Task: estimate the DFT-HSE06 result for a •N≡Si2Ga dangling bond with an added H, near the interface of Si3N4 on polar-face GaN (amorphous Si3N4 on GaN(0001) (Ga face), interface no. 1, 1.3 Å from the interface into the Si3N4) (remark: one site in one model; a lower structure may be missing; not checked against measurements).
Answer: E_bind(H) referenced to H interstitial 1.8 Å deep in a-Si3N4, EF = (EV + EC)/2 of GaN, positive for binding -0.17 eV and Eb,H (positive if bound) w.r.t. interstitial H 1.8 Å into amorphous Si3N4 at EF = EC(GaN) -0.17 eV